Simulation summary

When O on N's site next to a vacancy of B in BN (F-43m) (charge -2, C3v symmetry) is calculated with HSE06 at r²SCAN's lattice, the average O–B bond length over 3 bonds to the defect O is 1.517 Å. We ran rev-vdW-DF2 on CH3CCHC* dissociation into CH3C* and CHC* on the Ni/Si-terminated NiSi(111) surface and found that its carbon–carbon distance in the transition structure (bond being broken) is 2.73 Å, its abs(ν_imag) at the TS, rigid slab is 106 cm⁻¹, its Bader charge on the adsorbate in the transition state (net) is -2.99 e and its zero-point energy correction to the forward activation energy is -0.11 eV. We ran harmonic transition-state theory on optB88-vdW//rev-vdW-DF2 on the reaction CH3C(O)O* → CH2C(O)O* + H* on Mo(321) (remark: the same calculation in rev-vdW-DF2 missed its lab check on barriers) and found that its log10 of the forward rate constant in s⁻¹ at 200 °C is 3.2, its log10 of the forward rate constant in s⁻¹ at 300 °C is 4.6, its log10 of the forward rate constant in s⁻¹ at 400 °C is 5.6 and its 300 °C reverse rate constant per site at unit coverages, log10(k/s⁻¹) is 3.4. When Ti on Zr's site in monoclinic ZrO2 (P21/c) (charge -2, spin 1, about C1 symmetry) is calculated with DD-PBE0 on HSE06 geometries, the summed spin population Σρ(O) is 0.27 electrons, the summed spin population Σρ(Ti) is 1.55 electrons and the summed spin population Σρ(Zr) is 0.18 electrons.